Co5Ge3 (space group P63/mcm), (10-11) surface, 5.6 Å thin film
functional: r²SCAN
surface energy: 1.55 J/m2

Mg3WN3 (space group Cmcm), (001) surface, 4.4 Å thin film
functional: r²SCAN
surface energy: 1.05 J/m2

Ti2TaNb3 (space group P-1), (010) surface, 5.3 Å thin film
functional: HSE06
remark: doubtful: it includes the strain energy of another functional's geometry
surface energy: 2.49 J/m2

In4Bi (space group C2/m), (010) surface, 4.7 Å film
functional: HSE06
remark: doubtful: it includes the strain energy of another functional's geometry
surface energy: 0.35 J/m2